Calculated properties

As4 Be1 Cd1 Sn2 (I-4, #82)
functional: DFT-HSE06
cell volume per atom: 25.1 Å^3/atom

PdNiSn (P21/m), (001) surface, 12.4 Å film
functional: DFT-r2SCAN
workfunction: 4.42 eV

Ti2PdNi2 (P4/mbm), (100) surface, 6.7 Å film
functional: DFT-r2SCAN
avg. NN distance rNN: 2.447 Å
distance between the top and bottom atomic planes of the slab: 5.241 Å
min. internuclear distance: 2.347 Å

TiV2 (Fd-3m), neutral V vacancy, 24-atom cell, Ti-rich
functional: DFT-r2SCAN
E_form: 0.89 eV

Hf2 Se2 Te4 Zr1 (P3m1, #156), neutral selenium antisite on the zirconium site, 36-atom host supercell, chemical potentials taken from the elemental phases
functional: DFT-r2SCAN
remark: doubtful: it includes the strain energy of another functional's geometry
E_form: 4.50 eV

In4Ga4Se7Te (P1)
functional: v2-sregTM
calculated width of the largest electronic gap close to EF: 0.750 eV
calculated occupied-unoccupied gap: 0.750 eV

C1 Cr1 Ti1 (P-62m, #189), phosphorus substituting for carbon (9-fold site), site fraction 1/9
functional: DFT-PBEsol
near-Fermi-level density of states (DOS, window half-width ≈ 0.4 eV): 0.739 states/eV per atom
spin polarization P close to the Fermi level: -19.06 %
net magnetic moment of the simulation cell (spin only): 6.897 Bohr magnetons
maximum site-projected spin moment: 0.790 Bohr magnetons

Al1 Cl6 Fr2 K1 (Fm-3m, #225)
functional: PET-MAD-S 1.6 (machine-learned potential)
modulus of rigidity (Hill average): 11.76 GPa
isotropic Young's modulus in the Voigt–Reuss–Hill (VRH) scheme: 30.09 GPa
elastic stiffness constant C11: 46.82 GPa
elastic stiffness constant C12: 10.69 GPa
elastic stiffness constant C44: 8.76 GPa
VRH Poisson's ratio: 0.279

Cl4 Cu1 Li3 (R3m, #160), neutral lithium vacancy (site 3 of 3), 32-atom host supercell, chemical potentials taken from the elemental phases
functional: DFT-PBEsol
E_form: 3.08 eV

Rb2ZnGe (Cmcm), neutral Zn-on-Ge antisite, 32-atom cell, from the pure elements
functional: DFT-HSE06
remark: doubtful: it includes the strain energy of another functional's geometry
E_form: 1.67 eV

Al3 Cu2 Sr4 (C2/m, #12), (110) slab, 11.7 Å thick film
functional: DFT-PBEsol
near-Fermi-level density of states (DOS, window half-width ≈ 0.2 eV): 0.736 states/eV per atom

TaNb3Ru4 (P4/mmm), (110) surface, 4.3 Å film
functional: PET-OMAD-S (machine-learned potential)
surface formation energy: 2.25 J m⁻²

Hf1 N4 Ti1 Zr2 (P3m1, #156), neutral nitrogen vacancy (next to 2 N, 3 Ti and 3 Zr), 32-atom host supercell, chemical potentials taken from the elemental phases
functional: DFT-PBEsol
E_form: 3.16 eV

K2Li3Br5 (C2/m), neutral Br vacancy (site 2 of 3), 30-atom cell, from the pure elements
functional: DFT-r2SCAN
remark: doubtful: it includes the strain energy of another functional's geometry
E_form: 4.57 eV

Rh3 Sn4 (R-3m, #166), (10-11) slab, 10.5 Å thick film
functional: SG4
workfunction: 4.15 eV

Cs2 Cu2 S1 Se1 (Amm2, #38), (010) slab, 10.7 Å thick film
functional: DFT-HSE06
surface formation energy: 0.23 J m⁻²

Co1 Cu2 Ni3 (P3m1, #156), (11-20) slab, 7.4 Å thick film
functional: DFT-HSE06
calculated bandgap energy: 0.00 eV

Ca1 Ga5 Sc4 (P4/mmm, #123)
functional: DFT-HSE06
near-Fermi-level density of states (DOS, window half-width ≈ 0.2 eV): 0.369 states/eV per atom

V5Cr4Zn (P4/mmm), (101) surface, 11.4 Å film
functional: optPBE-vdW
near-Fermi-level density of states (DOS, window half-width ≈ 0.2 eV): 1.057 states/eV per atom

Cr5 Cs1 S8 (C2/m, #12), selenium substituting for sulfur (site 1 of 4), site fraction 1/16
functional: DFT-r2SCAN
remark: not the ground state
calculated width of the largest electronic gap close to EF: 0.847 eV
calculated occupied-unoccupied gap: 0.847 eV

Cu1 La3 (Pnma, #62), lutetium substituting for lanthanum (15-fold site), site fraction 1/24
functional: DFT-r2SCAN
unit cell dimension a: 7.144 Å
b-axis lattice constant: 10.43 Å
unit cell dimension c: 6.702 Å
⟨dNN⟩ (dopant site, 2-fold coordination): 2.861 Å
per-atom volume change ΔV/V0: -0.927 %

F6 Re1 Zn1 (R-3, #148)
functional: DFT-HSE06
calculated occupied-unoccupied gap: 3.953 eV
maximum site-projected spin moment: 1.815 Bohr magnetons

Sr4RuMnO8 (Cmmm), N substituting for O (next to 1 Mn), 1 in 16
functional: DFT-r2SCAN
remark: not the ground state; doubtful
substitution energy: 4.54 eV

Ba1 Pd1 Zn2 (Cmcm, #63), (001) slab, 3.8 Å thick film
functional: r2SCAN+SOC
near-Fermi-level density of states (DOS, window half-width ≈ 0.2 eV): 0.209 states/eV per atom

Ba2 P1 Sb2 Sc2 (I4/mmm, #139), (100) slab, 9.8 Å thick film
functional: r2SCAN+SOC
near-Fermi-level density of states (DOS, window half-width ≈ 0.2 eV): 0.744 states/eV per atom

Mo5 Ta3 (I4/mmm, #139), (100) slab, 4.5 Å thick film
functional: DFT-PBEsol
calculated bandgap energy: 0.00 eV

Pd1 Sr2 (I4/mcm, #140), (100) slab, 14.9 Å thick film
functional: SCAN+rVV10
remark: doubtful: it includes the strain energy of another functional's geometry
surface formation energy: 0.44 J m⁻²

Pt1 Se8 Sn1 Zr2 (P3m1, #156), sulfur substituting for selenium (site 3 of 8), site fraction 1/32
functional: PET-OMAD-S+D3(BJ) (machine-learned potential)
substitution energy: -0.53 eV

Ge4 Ni1 Pd2 (R-3m, #166), (11-20) slab, 9.6 Å thick film
functional: DFT-HSE06
remark: doubtful: it includes the strain energy of another functional's geometry
surface formation energy: 0.97 J m⁻²

Al7 La2 Mg1 (P-4m2, #115), lead substituting for aluminum (site 2 of 5), site fraction 1/28
functional: DFT-PBEsol
near-Fermi-level density of states (DOS, window half-width ≈ 0.4 eV): 0.474 states/eV per atom

MgY2Zn3 (P-3m1), Ti substituting for Y (site 3 of 3), 1 in 12
functional: r2SCAN+D3(BJ)-ATM
near-Fermi-level density of states (DOS, window half-width ≈ 0.4 eV): 0.481 states/eV per atom

rock-salt strontium sulfide (Fm-3m, #225)
functional: HISS
calculated Eg (direct): 4.442 eV
measured: smallest direct gap = 4.83 eV (NaCl type, single crystal, 2 K, direct gap at X point)